DFT results

[rev-vdW-DF2] solid Ba(diglyme)2(C2H12B2N)2 (C2H12B2N has SMILES [BH3-][N+]([BH3-])(C)C), molecular crystal, space group P21/c, 4 formula units per primitive cell: mean distance between bonded barium and oxygen atoms = 2.911 Å, mean distance between bonded barium and boron atoms = 3.169 Å, closest intermolecular B···H contact = 2.69 Å, min. intermol. H-H dist. = 2.05 Å, closest intermolecular C···H contact = 2.74 Å